First-principles data

crystal & space group & case & functional & remark & result & measured \\
\hline
Cu7Ag & P-6m2, #187 & -1.5% biaxial strain in the (10-10) plane & MACE-MPA-0 (machine-learned potential) & - & strain energy 3.352 meV per atom; average in-plane stress (tensile positive) -2.818 GPa & - \\
BeGeN2 & I-42d & - & MS0 & - & cell volume per atom 9 Å³ per atom & - \\
Ti3Co5 & Cmmm, #65 & +1% uniaxial strain along [001] & MACE-MPA-0 (machine-learned potential) & - & strain energy 0.659 meV per atom; uniaxial stress (+ tensile, − compressive) 1.716 GPa & - \\
C4Cl4S3 & P-1, #2 & at 3 GPa & DFT-LDA & - & electron effective mass 0.90 mₑ & - \\
Na2MnSiSe4 & P-4, #81 & +1% biaxial strain in the (100) plane & MACE-MPA-0+D3(BJ) (machine-learned potential) & doubtful: the cells may differ in a second way, such as a distortion that only some of them made, so their differences needn't come from the stated change & strain energy -6.228 meV per atom; average in-plane stress (tensile positive) 0.835 GPa & - \\
VNi & Pm-3m, #221 & - & DFT-LDA & doubtful; without LO-TO splitting & highest optical phonon frequency at Γ 148 cm^-1 & - \\
CaTiPb2O6 & F-43m, #216 & on the lattice of CaZrPb2O6 & r2SCAN meta-GGA & doubtful: two programs disagree under PBEsol & computed minimum vertical band gap 1.631 eV & - \\
AgSnTlS3 & Cmcm, #63 & +1.6% biaxial strain in the (001) plane & r2SCAN meta-GGA & doubtful & optical constant k at λ = 589 nm 0.546 & - \\
CdBi2S4 & R-3m, #166 & - & PET-MAD-S 1.6+D3(BJ) (machine-learned potential) & - & heat of formation -0.6 eV per atom & - \\
AgScS2 & P3m1, #156 & - & r2SCAN meta-GGA & - & harmonic average of the effective mass of holes over crystal directions 0.481 mₑ; VRH shear modulus G 20.66 GPa; Hill-averaged Young's modulus 56.71 GPa; c11 114.3 GPa; c12 47.35 GPa & - \\
NbPt3 & I4/mmm & +1.2% biaxial strain in the (001) plane & r2SCAN meta-GGA & doubtful: the average over energy may be far from the value at the Fermi level itself, and can even change the other way & average DOS within approximately ±0.2 eV of the Fermi level 0.463 states/eV per atom & - \\
Sc2CrIr9 & P4/mmm, #123 & - & DFT (PBEsol) & - & average DOS within approximately ±0.4 eV of the Fermi level 0.824 states/eV per atom; spin polarisation near the Fermi level 1.96 %; maximum spin magnetic moment on a single atom 0.326 μ_B & - \\
Sc2Bi2Sb2Te9 & Cm, #8 & at 2 GPa & rev-vdW-DF2 & - & electron effective mass 0.83 mₑ & - \\
C4H7I2NS2 & Cc & +2.4% uniaxial strain along [010] & r2SCAN meta-GGA & - & computed minimum vertical band gap 2.538 eV & - \\
C40 chromium disilicide & - & +1.5% biaxial strain in the (0001) plane, other dimensions held & HSE06 hybrid DFT & - & computed minimum vertical band gap 1.577 eV; strain energy 7.923 meV per atom; average in-plane stress (tensile positive) 7.382 GPa & unstrained CrSi2 (P6222): smallest direct gap = 0.67 eV (optical absorption) \\
LaYLiAl & P4mm, #99 & - & HSE06 hybrid DFT & - & average DOS within approximately ±0.2 eV of the Fermi level 0.397 states/eV per atom; mean Fermi velocity ⟨v_F⟩ 3.745 10⁵ m/s & - \\
MgZnPt6 & Fm-3m, #225 & -0.8% biaxial strain in the (111) plane & AM05 & - & average DOS within approximately ±0.2 eV of the Fermi level 0.884 states/eV per atom & - \\
Cs2MnF5 & P4/mmm, #123 & - & B1WC & not the ground state; doubtful & computed band gap 2.6 eV & - \\
K2CP2 & C2/m & - & HLE17 & doubtful & harmonic average of the effective mass of holes over crystal directions 2.304 mₑ & - \\
Ba8InN4 & R-3m, #166 & - & PET-OMat-S (machine-learned potential) & - & cell volume per atom 38 Å³ per atom & - \\
Fe2Co & P-3m1, #164 & +2.4% biaxial strain in the (0001) plane, other dimensions held & HSE12s & - & computed band gap 0.0 eV & - \\
Zr2VFe3 & R-3m, #166 & spins 120° order & WC & doubtful: it includes the strain energy of another functional's geometry & energy referenced to the calculation started from parallel spins 45.03 meV per Fe atom & - \\
Co2Ag3Cu3 & Amm2 & +3% shear strain between [010] and [001] & HSE06 hybrid DFT & - & net spin moment 0.5 Bohr magnetons per atom & - \\
ScRh3B & Pm-3m, #221 & - & HSE06 hybrid DFT & - & computed band gap 0.0 eV & - \\
Cu8SF6 & R-3, #148 & - & DFT (PBEsol) & - & cell volume per atom 12 Å³ per atom & - \\
CsInI3 & R-3, #148 & +1.5% biaxial strain in the (0001) plane, other dimensions held & DFT (PBEsol) & - & strain energy 2.213 meV per atom; average in-plane stress (tensile positive) 0.588 GPa & - \\
MnFe8Co3Pd4 & P4mm, #99 & - & HSE12s & doubtful: it relaxed to a cell whose proportions differ from the given one's by over 8% & average DOS within approximately ±0.4 eV of the Fermi level 0.306 states/eV per atom; spin polarisation near the Fermi level -21.91 %; maximum spin magnetic moment on a single atom 4.264 μ_B & - \\
CaYSeS & R3m, #160 & - & DFT-LDA & - & cell volume per atom 22 Å³ per atom & - \\
Pb4S2SeTe & I-42m, #121 & on the lattice of Hg4S2SeTe & r2SCAN meta-GGA & - & average nearest-neighbor distance ⟨d_NN⟩ 2.619 angstrom; ⟨d⟩ from the Pb site to its 4 NNs 2.676 angstrom & - \\
In2CS & I-42d, #122 & - & DFT (PBEsol) & without LO-TO splitting & highest optical phonon frequency at Γ 615 cm^-1 & - \\
carbon dioxide-III & - & - & DFT-LDA & - & min. optical phonon freq. at Γ (imag. as negative) 78.98 cm^-1 & - \\
PdNiGe2 & P2_1/m, #11 & -2.4% uniaxial strain along [001] & PET-MAD-S 1.6 (machine-learned potential) & - & cell volume per atom 15 Å³ per atom & - \\